Calculated properties

K2CuSb in Cmcm, temperature: 300, doping: 18
functional: r²SCAN
Fermi surface complexity factor at an electron concentration of 10¹⁸ cm⁻³ and 300 K: 1.2
thermoelectric power factor (PF) anisotropy ratio, best/worst axis, with electron doping optimized for the best axis (T = 300 K): 4.3
hole complexity factor at p = 10¹⁸ cm⁻³ and T = 300 K: 0.90
ratio of the maximum p-type power factor along the best axis to the worst-axis power factor at the same carrier concentration and 300 K: 11.5